Calculated properties

Q: What does ωB97M-V/SMD//B3LYP-D4 with no outer waters give for aqueous-phase [RuF₃(OH)₂(H₂O)]− (six-coordinate octahedral, total spin 1)?
A: The lowest Ru–F Wiberg bond index is 0.37, the maximum Ru–F Wiberg bond index is 0.52, the smallest Ru–O(hydroxide) Wiberg bond index (WBI) is 0.67, the maximum Ru–OH Wiberg bond index is 0.75 and the Ru–O(water) Wiberg bond order is 0.25.